DFT results

r2SCAN gives the Mg-Ru-Pt compound Mg8RuPt2 (Immm) an EFG asymmetry (Ru) of 0.27, an EFG Vzz (Pt) of 9.76 ×10²¹ V/m² and an EFG asymmetry (Pt) of 0.91.

r2SCAN gives the Pt-Cu-Zn compound Pt2Cu3Zn3 (Pmmm) an EFG Vzz (Pt) of 6.39 ×10²¹ V/m² and an EFG asymmetry (Pt) of 0.95.